Calculated properties

Sc4HfAl2(10-11) in No. 166, 12.3 Å film by SOGGA → density of states within about 0.2 eV of the Fermi level 1.218 states/eV per atom
Sc2PtSn, film with its surfaces parallel to the (110) planes, about 9 Å thick (on the ordered crystal's own axes), with Zr for the outermost Sc by PBEsol → density of states within about 0.2 eV of the Fermi level 0.938 states/eV per atom
SrAg4 in I4/mmm, (100) surface, 8.6 Å film by HSE06 (remark: doubtful) → density of states within about 0.2 eV of the Fermi level 0.323 states/eV per atom
Ba2IrO4 in I4/mmm, (100) surface, 8.0 Å film by HSE06 → density of states within about 0.2 eV of the Fermi level 0.242 states/eV per atom
ZrFeRhGa in No. 216 by OFR2 → density of states within about 0.2 eV of the Fermi level 0.137 states/eV per atom
CaIrGaAl in No. 12 by OFR2 → density of states within about 0.2 eV of the Fermi level 0.471 states/eV per atom
InSnSb(11-20) in No. 156, 10.7 Å film by HISS+SOC → density of states within about 0.2 eV of the Fermi level 0.345 states/eV per atom
BaAu2BiSb(100) in No. 129, 7.4 Å film by SOGGA → density of states within about 0.2 eV of the Fermi level 0.427 states/eV per atom
HfNb2P in No. 63 by TM → density of states within about 0.2 eV of the Fermi level 0.433 states/eV per atom
YbZnSn, film with its surfaces parallel to the (11-20) planes, about 9 Å thick, with Si for the outermost Sn by PBEsol (remark: doubtful) → density of states within about 0.2 eV of the Fermi level 1.439 states/eV per atom
IrCo2Al4(0001) in No. 166, 6.5 Å film by rev-vdW-DF2 → density of states within about 0.2 eV of the Fermi level 0.621 states/eV per atom
Ta5Nb3(110) in No. 123, 4.6 Å film by r2SCAN (remark: doubtful) → density of states within about 0.2 eV of the Fermi level 1.171 states/eV per atom
Sr2CuGa in No. 160 by PBEsol → density of states within about 0.2 eV of the Fermi level 0.834 states/eV per atom, mean Fermi velocity 2.927 10⁵ m/s
RuRh2Pt(110) in No. 99, 5.7 Å film by LDA → density of states within about 0.2 eV of the Fermi level 1.422 states/eV per atom
Pt4NiAg in No. 123 by r²SCAN+rVV10 → density of states within about 0.2 eV of the Fermi level 0.734 states/eV per atom, spin polarisation near the Fermi level -18.99 %, largest spin moment on one atom 1.074 μB
NiCu2Sn4 in No. 12 by TM → density of states within about 0.2 eV of the Fermi level 0.342 states/eV per atom